At the HSE06 level, Sc2TmO4I (P4/mmm, #123) (remark: doubtful) shows a calculated energy gap of 2.6 eV. At the r²SCAN+D3(BJ) level, Ba2LaO3F (P4/nmm) shows a calculated energy gap of 2.9 eV. According to PBEsol, CuTi3 (Pm-3n, #223) has a Poisson's ratio (Voigt–Reuss–Hill average) of 0.310, a speed of sound (longitudinal, polycrystalline) of 6.077 km/s, a polycrystalline shear wave velocity of 3.190 km/s and a Debye temperature ΘD from the average sound velocity of 431.5 K. At the BLYP level, SrZnHgAl2 (Cmcm) shows a near-Fermi-level density of states (DOS, window half-width ≈ 0.4 eV) of 0.389 states/eV per atom and an ω_max(Γ) of the simulation cell of 245.2 cm^-1. According to HSE06, In2SeCl4 (I4/mmm, #139) has a lattice constant a of 7.311 Å, a cell length c of 8.536 Å, a calculated density of 3.279 g/cm^3, an average nearest-neighbor distance of 2.705 Å and a nearest-neighbor distance averaged over Cl atoms of 2.445 Å. According to RS-DDH, KAcSe2 (R-3m, #166) ((0001) biaxial strain, ε = -1%) has a calculated energy gap of 3.8 eV. At the r2SCAN level, hafnium zirconate (HfZrO4) (I-4m2, #119) ((001) biaxial strain, ε = -1.5%) (remark: without LO-TO splitting) shows a highest Γ-point phonon frequency of 681 cm^-1. At the PBEsol+SOC level, ScZn2 (P6/mmm) shows a near-Fermi-level density of states (DOS, window half-width ≈ 0.4 eV) of 0.686 states/eV per atom. According to LDA, SiGeS2Se2 (Imma, #74) has a hole effective mass (harmonic mean over directions) of 0.915 m₀, a Hill-averaged shear modulus GH of 8.74 GPa, a modulus of elasticity (Hill average) of 23.11 GPa, an ω_max(Γ) of the simulation cell of 544.9 cm^-1, an enthalpy of mixing ΔH_mix from the Cmmm end members SiSSe and GeSSe of 0.648 meV/atom and a Poisson's ratio (Voigt–Reuss–Hill average) of 0.322. According to vdW-DF3-opt1, wurtzite InN (P63mc) (+4.5% shear strain between [1-100] and [0001]) has an E_strained − E_unstrained of 4.552 meV/atom and a shear component of the stress tensor of 2.093 GPa. At the r2SCAN level, ScHfZnIn (P4mm) shows a room-temperature resistivity of 52 μΩ cm. At the r2SCAN level, Ca4KSb3 (P4/mmm, #123) shows a volume per atom of 40 Å3/atom. At the SevenNet-0 (machine-learned potential) level, CaInGeH (P3m1) shows a compression modulus of 38 GPa. According to PBEsol, B2NP (R3m, #160) ((10-10) biaxial strain, ε = +1.5%) has a volume per atom of 9 Å3/atom. According to LDA, Nb2CuSb3 (P-4m2, #115) (remark: without LO-TO splitting) has a highest Γ-point phonon frequency of 234 cm^-1. At the HSE06 level, Zn5S2SeTe2 (Cm) shows a volume per atom of 24 Å3/atom. At the PBEsol level, Mg2CdO3 (P3m1, #156) shows a lowest zone-center optical phonon frequency (negative if imaginary) of 63.53 cm^-1. According to r2SCAN, WV4Nb (F-43m, #216) has a volume per atom of 15 Å3/atom. According to PBEsol, MgCa3Se4 (Pm-3m, #221) has a volume per atom of 24 Å3/atom. According to rVV10, TiZrSe2S2 (P2/m, #10) has a volume per atom of 23 Å3/atom. According to r2SCAN, Cr3VSe5S (P1, #1) (remark: doubtful: the gap is so narrow that the bands may be inverted) has a hole effective mass (harmonic mean over directions) of 0.199 m₀. At the r2SCAN level, GaIn4As3Sb2 (R3m, #160) (remark: without LO-TO splitting) shows a highest Γ-point phonon frequency of 222 cm^-1. According to HSE12, GaPt4Cd3 (I4/mmm, #139) has a calculated energy gap of 0.0 eV. According to vdW-DF-cx, Hf2TaNbGe2 (Immm) has a volume per atom of 18 Å3/atom. According to rev-vdW-DF2, Ag2AlGaS2Te2 (P1) has a hole effective mass (harmonic mean over directions) of 0.265 m₀. At the HSE06 level, In6AsP3Sb2 (P1, #1) shows a calculated Eg (direct) of 0.483 eV. At the r2SCAN level, Nb2W3Ta2 (R-3m, #166) shows a volume per atom of 17 Å3/atom. At the r2SCAN level, InCsTe (P3m1, #156) shows a volume per atom of 45 Å3/atom. According to PET-OMAD-S (machine-learned potential), In5Ga2Sb7 (R3m) has a lowest zone-center optical phonon frequency (negative if imaginary) of 21.19 cm^-1, a lattice thermal conductivity (κxx + κyy + κzz)/3 at 300 K of 7.703 W/(m·K), a phonon thermal conductivity κph in the plane normal to c at 300 K of 8.055 W/(m·K), a κL,c(300 K) of 7.000 W/(m·K) and a κl,avg (300 K, no isotope scattering) of 7.749 W/(m·K). According to PBEsol, Y2CN2O2 (P-3m1, #164) ((0001) biaxial strain, ε = -1.5%) has an E_strained − E_unstrained of 4.551 meV/atom and a mean biaxial stress (tension positive) of -3.530 GPa. At the optB88-vdW level, Ta2Ba2O7 (Imma, #74) ([001], [010] shear strain component = +1.2%) shows a calculated Eg (direct) of 3.259 eV. At the LDA level, AuAg3S2 (R32, #155) shows a CBM effective mass of 0.47 m₀.